{"formula": "Ag", "sg": "Fm-3m", "case": "coherent twin boundary on (111), under 2% tensile biaxial strain in the plane", "xc": "r²SCAN", "remark": "rough", "dilatation normal to the fault plane [Å]": 0.01}
{"formula": "splitting of a free CdBr2 molecule into neutral CdBr and Br fragments", "xc": "CCSD(T)//ωB97X-D3(BJ)", "remark": "not checked against measurements", "energy required to break the bond at T = 0 K [eV]": 3.39}
{"formula": "alpha-alumina", "case": "hydrogen–nitrogen complex (H_i–N_O), charge -1, spin 1/2, about C1 symmetry, nucleus: O with 4 Al at 1.86 to 1.97 Å and 1 H at 2.02 Å, 2.02 Å from the atom with the most spin", "xc": "DD-PBE0 on HSE06 geometries", "remark": "this charge is never the stable one", "a_iso(¹⁷O) [MHz]": -42.5, "uniaxial hyperfine constant b of the oxygen-17 nucleus (A∥ = a + 2b) [MHz]": -9.33, "¹⁷O C_Q [MHz]": 2.26, "net spin within the atom's Voronoi cell [electrons]": 0.051}
{"formula": "amorphous SiCN:H with a hydrogen content of 39 at.% (simulation cell Si36N22C28H54)", "case": "reaction Si-N + HCl → Si-Cl + H-N of one molecule with one Si-N bond, attack at Si bearing 1 N and 3 C, one 1.77 Å bond chosen as representative, leaving N attached to 3 Si with its other bonds 113° and 119° from it", "xc": "r2SCAN+rVV10", "remark": "this method missed its lab check on reaction energies; the glass is a bond-switching model", "Gibbs energy of reaction Δ_rG (25 °C, all partial pressures 1 bar) [eV]": 1.28, "Gibbs energy of reaction Δ_rG (400 °C, all partial pressures 1 bar) [eV]": 1.84, "Gibbs energy of reaction Δ_rG (900 °C, all partial pressures 1 bar) [eV]": 2.57}
{"formula": "amorphous Ga2O3", "case": "O atom (bonded to 3 Ga; 2.94 Å from the defect) at an O vacancy (charge 0; the missing O was bonded to 3 Ga; nearest metals Ga at 1.3 Å, Ga at 1.7 Å, Ga at 3.0 Å, Ga at 3.2 Å and Ga at 3.3 Å)", "xc": "HSE06 on r2SCAN geometries", "remark": "such values missed their lab check; a learned potential made the glass; includes a lasting rearrangement of the glass", "¹⁷O C_Q [MHz]": 5.28}
{"formula": "layered hexagonal (held flat) AlN with Gd on 33.3% of the cation sites", "case": "clamped to the wurtzite phase's (0001) plane at +2% biaxial strain, one quasi-random Al32Gd16N48 cell", "xc": "r2SCAN+rVV10", "remark": "the same calculation in HSE06 missed its lab check; 4f levels left out", "calculated E_gap (counting any defect levels) [eV]": 1.7}
{"formula": "pseudomorphic Ti film on Nb(110)", "case": "2-monolayer film", "xc": "r2SCAN+rVV10", "electron work function [eV]": 4.11, "shortest distance between the first layer and substrate Nb atoms [Å]": 2.87, "top-layer spin magnetic moment per atom (Hirshfeld, absolute value) [μ_B]": 1.35, "top-layer ε_d relative to E_F [eV]": 1.33}
{"formula": "polar Pca2₁ phase of Hf0.5Zr0.5O2 with 12.5 cat.% Y and 12.5 cat.% Nb", "case": "relaxed lattice parameters and positions (zero stress), one Hf12Zr12Y4Nb4O64 SQS, no configurational averaging", "xc": "LDA", "remark": "not checked against measurements", "calculated E_gap (counting any defect levels) [eV]": 3.0}
{"formula": "a free-standing (110) film of 8 cation layers cut from polar orthorhombic (Pca21) ZrO2", "case": "polar axis c, with 1 HCl taken up on each face per 37 Å² cell", "xc": "PBEsol on r2SCAN+rVV10 geometries", "remark": "not checked against measurements", "surface energy per unit area (mean of both faces, relative to the crystal and free HCl at 0 K) [J m⁻²]": 0.5, "total energy referenced to the bulk monoclinic (P21/c) crystal and isolated HCl molecules at T = 0 K [meV per cation]": 196.2, "bulk energy difference ΔE, parent phase minus monoclinic (P21/c) phase [meV per cation]": 52.3, "integral adsorption energy per HCl, starting from the uncovered film (negative for exothermic uptake) [eV]": -2.390}
{"formula": "amorphous 3:2:1 indium-gallium-zinc oxide", "case": "O atom (bonded to 1 In, 1 Ga and 1 Zn; 3.29 Å from the defect) at interstitial H (charge +1; as a hydroxyl; nearest metals Ga at 2.4 Å, Zn at 2.5 Å, Ga at 3.1 Å, In at 3.2 Å and Zn at 3.7 Å)", "xc": "r²SCAN", "remark": "not checked against measurements; a learned potential made the glass; without the cell's charged background, about 0.2 eV higher per unit of positive charge; with the core hole its sign may differ", "O 1s XPS binding energy shift (initial-state approximation) referenced to the mean of all O sites in the defect-free film [eV]": -0.70, "change in the atom's initial-state O 1s binding energy on introducing the defect [eV]": 0.11}
{"formula": "amorphous GeS2", "case": "reaction S-S + HF → S-F + H-S of one molecule with one S-S bond, at one 2.05 Å bond picked as typical, with the attacked S bonded to 1 S and 1 Ge, and the leaving S to 2 S at an angle of 107° to the bond", "xc": "PBE0-D3(BJ) on r2SCAN+rVV10 geometries", "remark": "a learned potential made the glass; the highest of 2 saddles; a higher saddle may lie on the way", "calculated Γ-point band gap of the cell at the transition state [eV]": 3.26}
{"formula": "gas-phase electron-impact dissociative ionization PbO2 + e⁻ → O⁺ + PbO + 2e⁻", "xc": "CCSD(T)//ωB97X-D3(BJ)", "remark": "not checked against measurements; some of this molecule's thresholds have a large triples correction", "thermochemical threshold E_th(0 K) [eV]": 15.18}
{"formula": "gas-phase dissociation GeMe3Et⁺ → GeMe2Et⁺ + CH3", "xc": "ωB97M-V//ωB97X-D3(BJ)", "remark": "not checked against measurements", "dissociation energy at 0 K [eV]": 1.09}
{"formula": "AlTiN2", "sg": "I41/amd", "case": "fluorine at an interstitial site (F_i), kick-out configuration with F on the N site, in equilibrium with 1 bar HF and 1 bar H2, provided no compound precipitates", "xc": "RPBE on rescaled r2SCAN geometries", "remark": "not checked against measurements", "common logarithm of the equilibrium F-to-host atom ratio in solid solution at 100 °C": -66.9, "common logarithm of the equilibrium F-to-host atom ratio in solid solution at 400 °C": -39.2, "common logarithm of the equilibrium F-to-host atom ratio in solid solution at 800 °C": -26.2}
{"formula": "CH4* decomposition into CH3* and H* on molybdenum (110) precovered with 7.1 CH3 nm⁻²", "case": "A = 1.12 nm²", "xc": "rev-vdW-DF2", "remark": "the layer rearranges into a higher form than its reference, and a lower one may exist", "C-H bond length in the transition state (breaking bond) [Å]": 1.50, "ν_imag of the transition state (magnitude, slab frozen) [cm-1]": 1044, "net adsorbate charge at the transition state from Bader analysis [e]": -0.40, "ΔE_ZPE‡ for the forward reaction [eV]": -0.12}
{"formula": "O vacancy near the interface of SiO2 on the polar faces of GaN", "case": "1.4 Å into amorphous SiO2 from interface 2 (N face, (000-1), of GaN), site bonded to 2 Si", "xc": "HSE06", "remark": "one site in one model; a metastable level; this method missed its lab check", "+1/0 trap level above the GaN valence band edge [eV]": 1.28, "CTL (+1/0) depth below the GaN CBM [eV]": 1.93, "defect level (+1/0) above E_V of a-SiO2 [eV]": 2.33, "depth of the (+1/0) defect level below the conduction band edge of amorphous SiO2 [eV]": 5.15}
{"formula": "reaction IrCp(CO)2* + O* → Ir(CO)2* + cyclo[CH(O)CHCHCHCH]* on Ir(211)", "xc": "harmonic transition-state theory on RPBE//rev-vdW-DF2", "remark": "a much lower path may exist; only an estimate, as no saddle converged", "log10 of the reverse reaction rate per site in s⁻¹ at unit coverages and 300 °C": -11.3}
{"formula": "InGaZnO4", "sg": "P2/m", "case": "Na migration by the interstitial mechanism, with its cations ordered, path: the lowest for long-range travel along one line, charge +1", "xc": "r²SCAN", "remark": "not checked against measurements", "activation barrier for hopping [eV]": 0.79}
{"formula": "amorphous 5:1:3 indium-gallium-zinc oxide", "case": "O atom (bonded to 1 In, 1 Ga and 2 Zn; 3.79 Å from the defect) at interstitial H (charge -1; as a hydroxyl; nearest metals Ga at 2.4 Å, In at 2.4 Å, In at 2.7 Å, Ga at 2.9 Å and In at 2.9 Å)", "xc": "LAK on r2SCAN geometries", "remark": "such values missed their lab check; a learned potential made the glass; the structure isn't a minimum in HSE06; metals trap two of the electrons, and in HSE06 such forms are almost never as stable as charge +1; includes a lasting rearrangement of the glass", "¹⁷O C_Q [MHz]": 2.46}
{"formula": "ScF3(100) slab at its fivefold-coordinated site", "case": "reaction Sc* + 3 F* + 2 pyridine(g) → Sc vacancy + ScF3(py)2(g) (py = pyridine) at a top Sc atom (originally bonded to 5 F), cell area 1.62 nm²", "xc": "r2SCAN+rVV10", "remark": "not checked against measurements; the vacancy's form may be peculiar to r2SCAN+rVV10", "overall energy of reaction per atom etched [eV]": 2.69}
{"formula": "substitutional fluorine impurity (F_O) in amorphous In-Ga-Zn-O of composition In:Ga:Zn = 1:3:2", "case": "on a fourfold-coordinated O site with Ga (1.86, 1.87, 2.19 Å) and In (2.30 Å) neighbors in the pristine host", "xc": "HSE06", "remark": "a learned potential made the glass; not checked against measurements; one site in one model; the ion has left its site, so it's more like an interstitial near a neutral vacancy", "(+/−) level's depth below the conduction band minimum [eV]": -0.18}
{"formula": "reaction MoF2* + H* → MoF* + HF* on Si-terminated tetragonal MoSi2(112)", "xc": "rev-vdW-DF2", "remark": "this method puts whole depositions too far uphill; the surface itself rearranges", "reaction energy with each species adsorbed separately [eV]": -0.18}
{"formula": "polar orthorhombic (Pca21) ZrO2 with Sc on 6.25% of the cation sites and compensating vacancies on 1.56% of the O sites", "case": "(111) film at -2% biaxial strain, one quasi-random Zr30Sc2O63 cell", "xc": "PBEsol", "remark": "not checked against measurements", "ε_r^S (static, mean)": 24.9, "ε_zz^S (static, z along the film normal)": 25.6, "mean optical dielectric constant": 5.46, "ε_11^S (static, a = long axis)": 21.2, "b-axis static k value at fixed strain": 26.0, "ε_c at fixed strain (static, polar axis)": 27.6}
{"formula": "silicon", "case": "thallium substitutional (TlSi), charge -1, atom: Si with 3 Si at 2.33 Å and 1 Tl at 2.53 Å, 2.5 Å from the defect", "xc": "r2SCAN ΔSCF", "remark": "such values missed their lab check; one k-point can split like atoms by about 0.3 eV; the frozen core may make Si's shifts 10 to 20% too large", "Si 2p core-level shift relative to the perfect crystal [eV]": -0.77, "initial-state contribution to the Si 2p core-level shift relative to the perfect crystal [eV]": -0.69, "ΔE_B(Si 2p) due to final-state effects (vs. the pristine host) [eV]": -0.08}
{"formula": "gas-phase dissociative ionization e⁻ + AlCl2(NHMe) → AlCl(NHMe) + Cl⁺ + 2 e⁻", "xc": "CCSD(T)//ωB97X-D3(BJ)", "remark": "not checked against measurements", "thermochemical threshold E_th(0 K) [eV]": 18.00}
{"formula": "polar Pca2₁ phase of Hf0.5Zr0.5O2 with 12.5 cat.% Al and 6.25 cat.% W", "case": "relaxed lattice parameters and positions (zero stress), one Hf13Zr13Al4W2O64 SQS, no configurational averaging", "xc": "r2SCAN+rVV10", "remark": "not checked against measurements", "a [Å]": 5.276, "b-axis length [Å]": 4.984, "unit-cell dimension along the c axis [Å]": 5.030}
{"formula": "aqueous cleavage of the Si-O bond of Si(OH)3-OH by OH⁻", "case": "3 additional explicit H₂O, etchant at 1 mol L⁻¹, associative reaction path", "xc": "LC-ωPBE-D3(BJ)/SMD//B3LYP-D4", "remark": "this method missed its lab check; the change with temperature is unreliable", "lg(k/s⁻¹) per bond from Eyring theory at 80 °C and c(etchant) = 1 mol/L": 4.0}
{"formula": "NH2/NH-terminated β-Si3N4(0001) with 6.0 NH2 nm⁻² and 6.0 NH nm⁻²", "case": "surface Si atom (bonded to 3 N, and to O of the adsorbate; 1.5 Å below the adsorbate-free surface's top heavy atom) beside reacted O3 (split into O2 (on Si) and H2NO (with NH2 from the slab, with no bond to the surface)), areal coverage of 0.67 per square nanometer", "xc": "r2SCAN ΔSCF on r2SCAN+rVV10 geometries", "remark": "its lab check passed, but had no case like this; other products may be lower", "binding energy E_b of the silicon 2p3/2 level with respect to the vacuum level of the surface without adsorbates (calibrated to one measured line) [eV]": 105.07, "ΔE_B(Si 2p3/2) relative to the substrate line [eV]": 0.40, "initial-state term of ΔE_B(Si 2p3/2) relative to the substrate line [eV]": 0.25, "Si 2p3/2 core-level shift from the substrate line (final-state part only) [eV]": 0.15}
{"formula": "Ru adatom on a free-standing GaS monolayer containing a single top-layer S vacancy", "xc": "RPBE on r2SCAN+rVV10 geometries", "remark": "not checked against measurements; the highest hop lies on one face, not in the crossing; leaving the opening costs more", "penetration barrier through the sheet from the most stable site [eV]": 4.80}
{"formula": "gas-phase ion-pair formation e⁻ + MgH(tBu) → Mg(tBu)⁺ + H⁻ + e⁻", "xc": "B2GP-PLYP-D3(BJ)//ωB97X-D3(BJ)", "remark": "not checked against measurements", "thermochemical threshold E_th(0 K) [eV]": 8.39}
{"formula": "transition state of the gas-phase protolysis MoH2Cp2 + HI → MoHCp2I + H2", "case": "via the spin-singlet route", "xc": "ωB97X-D3(BJ)", "modulus of the imaginary frequency ω‡ [cm-1]": 603, "r_Mo–H (extra reactant–reactant bond) [Å]": 2.45, "Mo-H Mayer bond order (extra bond between the reactants)": 0.17, "net charge of the first reactant fragment from Hirshfeld population analysis [e]": 0.57}
{"formula": "bare Ru(0001)", "case": "reaction MoO2Cl2 → MoO2Cl* + Cl* at a full inhibitor layer of acetic acid (bound by AcOH → C2H3O2* + ½ H2; 7.6 per nm²), less one molecule per cell,, 1.57 nm² cell", "xc": "optB88-vdW//r2SCAN+rVV10", "remark": "not checked against measurements; from a constrained structure, not a true saddle; the top may be a constrained point on the way into the layer", "apparent barrier (transition state vs. separated reactants) [eV]": -0.53}